Computed values

rocksalt CaO (Fm$\bar{3}$m), (001) face, film 14.2 angstroms in thickness; HSE06@PBE; calculated E$_g$ (direct): 4.332 eV [experimental value: bulk CaO (NaCl type, Fm-3m): smallest direct gap 6.88 eV (single crystal, 2 K, direct gap at X point)]
BiSbTe$_3$ (P2/m), ultrathin sheet, layer count 2; optB88-vdW; calculated E$_g$ (direct): 0.494 eV